DFT results

Sr2HfAlO6 (space group Fm-3m) was studied in DFT (PBEsol), where its polycrystalline Poisson's ratio ν (Hill average) equals 0.265, its longitudinal sound speed in the polycrystalline material equals 6.702 km/s, its S-wave velocity of the polycrystalline material equals 3.788 km/s and its Debye temperature from elastic constants equals 544.6 K.

SrGeCl6 (space group Fm-3m) was studied in BEEF-vdW, where its polycrystalline Poisson's ratio ν (Hill average) equals 0.336.

cubic Cs₃NaS (space group Pm-3m) was studied in SOGGA, where its polycrystalline Poisson's ratio ν (Hill average) equals 0.274, its longitudinal sound speed in the polycrystalline material equals 2.395 km/s, its S-wave velocity of the polycrystalline material equals 1.336 km/s and its Debye temperature from elastic constants equals 112.5 K.

Within DFT (PBEsol), cubic V₆IrGa (space group Pm-3) is found to have a polycrystalline Poisson's ratio ν (Hill average) of 0.298, a longitudinal sound speed in the polycrystalline material of 6.338 km/s, a S-wave velocity of the polycrystalline material of 3.398 km/s and a Debye temperature from elastic constants of 478.4 K.

cubic LaSeCl (space group F-43m) was studied in vdW-DF-C09, where its polycrystalline Poisson's ratio ν (Hill average) equals 0.363, its longitudinal sound speed in the polycrystalline material equals 4.176 km/s, its S-wave velocity of the polycrystalline material equals 1.935 km/s and its Debye temperature from elastic constants equals 213.8 K.

NbV2 (space group Fd-3m) was studied in optB88-vdW, where its polycrystalline Poisson's ratio ν (Hill average) equals 0.435, its longitudinal sound speed in the polycrystalline material equals 5.615 km/s, its S-wave velocity of the polycrystalline material equals 1.901 km/s and its Debye temperature from elastic constants equals 259.6 K.

Within DFT (PBEsol), cubic Ba₂ScTiO₆ (space group Fm-3m) is found to have a polycrystalline Poisson's ratio ν (Hill average) of 0.267, a longitudinal sound speed in the polycrystalline material of 6.763 km/s, a S-wave velocity of the polycrystalline material of 3.815 km/s and a Debye temperature from elastic constants of 532.1 K.

Within DFT (PBEsol), cubic MgTiIrAl (space group F-43m) is found to have a polycrystalline Poisson's ratio ν (Hill average) of 0.293, a longitudinal sound speed in the polycrystalline material of 5.668 km/s, a S-wave velocity of the polycrystalline material of 3.069 km/s and a Debye temperature from elastic constants of 414.8 K.

Within DFT-LDA, cubic LiYAuTl (space group F-43m) is found to have a polycrystalline Poisson's ratio ν (Hill average) of 0.293, a longitudinal sound speed in the polycrystalline material of 3.690 km/s, a S-wave velocity of the polycrystalline material of 1.995 km/s and a Debye temperature from elastic constants of 248.2 K.

Within DFT (PBEsol), NaAg3ZrSe4 (space group P-43m) (remark: doubtful: two programs disagree under PBEsol) is found to have a polycrystalline Poisson's ratio ν (Hill average) of 0.365, a S-wave velocity of the polycrystalline material of 1.440 km/s and a Debye temperature from elastic constants of 161.3 K.

monoclinic HfPtS₂Se₂ (space group Cm) was studied in PET-MAD-S 1.6+D3(BJ) (machine-learned potential), where its polycrystalline Poisson's ratio ν (Hill average) equals 0.282.

Within hybrid DFT (HSE06), cubic Cu₃AsSe₄ (space group P-43m) is found to have a polycrystalline Poisson's ratio ν (Hill average) of 0.324, a longitudinal sound speed in the polycrystalline material of 4.202 km/s, a S-wave velocity of the polycrystalline material of 2.145 km/s and a Debye temperature from elastic constants of 256.9 K. Experiment gives Cu3AsSe4 (I-42m) a longitudinal speed of sound of 3.5 km/s (298 K, ultrasound) and a transverse speed of sound of 2.1 km/s (298 K, ultrasound). Experiment gives Cu3AsSe4 (sphalerite, F-43m) a Debye temperature of 169 K.